DFT results

Within r2SCAN meta-GGA, the Zr-Pd-Ga compound Zr$_{2}$Pd$_{9}$Ga [P4/mmm] is found to have a n(Zr 4d) per atom summed over filled states of 2.8, an occupied Zr 4d band center relative to the Fermi level of -3.17 eV, a n(Pd 4d) per atom summed over filled states of 9.3, an occupied Pd 4d band center relative to the Fermi level of -3.03 eV, a n(Ga 4s) per atom summed over filled states of 1.3 and an occupied Ga 4s band center relative to the Fermi level of -6.22 eV.
Within r2SCAN meta-GGA, yttrium titanium ruthenium silicide (Y$_{2}$TiRuSi$_{2}$) [P$\bar{4}$m2] is found to have a n(Y 4d) per atom summed over filled states of 2.1, an occupied Y 4d band center relative to the Fermi level of -1.94 eV, a n(Ti 3d) per atom summed over filled states of 2.8, an occupied Ti 3d band center relative to the Fermi level of -1.98 eV, a n(Ru 4d) per atom summed over filled states of 7.4 and an occupied Ru 4d band center relative to the Fermi level of -2.47 eV.
Li4PdIrO6 [C2] was studied in r2SCAN meta-GGA, where its n(Pd 4d) per atom summed over filled states equals 8.0, its occupied Pd 4d band center relative to the valence band maximum equals -4.51 eV, its n(Ir 5d) per atom summed over filled states equals 6.7, its occupied Ir 5d band center relative to the valence band maximum equals -3.59 eV, its n(O 2p) per atom summed over filled states equals 5.0 and its occupied O 2p band center relative to the valence band maximum equals -4.06 eV.
copper aluminum chromium selenide (CuAl$_{2}$Cr$_{3}$Se$_{8}$) [R3m] was studied in r2SCAN meta-GGA, where its n(Cu 3d) per atom summed over filled states equals 9.7, its occupied Cu 3d band center relative to the valence band maximum equals -1.70 eV, its n(Al 3p) per atom summed over filled states equals 1.7, its n(Cr 3d) per atom summed over filled states equals 4.7, its occupied Cr 3d band center relative to the valence band maximum equals -2.33 eV and its n(Se 4p) per atom summed over filled states equals 4.7.
Within r2SCAN meta-GGA, the Ca-La-Rh compound Ca$_{3}$LaRh$_{8}$ [R3m] is found to have a n(La 5d) per atom summed over filled states of 2.3, an occupied La 5d band center relative to the Fermi level of -2.37 eV, a n(La 4f) per atom summed over filled states of 0.2, an occupied La 4f band center relative to the Fermi level of -1.61 eV, a n(Rh 4d) per atom summed over filled states of 8.4 and an occupied Rh 4d band center relative to the Fermi level of -2.16 eV.
Within r2SCAN meta-GGA, LaAl12O19 [P63mc] is found to have a n(O 2p) per atom summed over filled states of 4.5 and an occupied O 2p band center relative to the Fermi level of -8.84 eV.
Within r²SCAN+rVV10, C$_{13}$H$_{9}$ClO$_{4}$ [P2$_{1}$] is found to have a n(C 2p) per atom summed over filled states of 2.6, an occupied C 2p band center relative to the valence band maximum of -5.57 eV, a n(H 1s) per atom summed over filled states of 0.7, an occupied H 1s band center relative to the valence band maximum of -5.61 eV, a n(O 2p) per atom summed over filled states of 4.3 and an occupied O 2p band center relative to the valence band maximum of -4.54 eV.
Within r2SCAN meta-GGA, CuZn2AsO6 [C2/c] is found to have a n(Cu 3d) per atom summed over filled states of 9.0, an occupied Cu 3d band center relative to the valence band maximum of -2.82 eV, a n(Zn 3d) per atom summed over filled states of 9.9, an occupied Zn 3d band center relative to the valence band maximum of -4.82 eV, a n(As 4s) per atom summed over filled states of 0.6 and an occupied As 4s band center relative to the valence band maximum of -10.04 eV.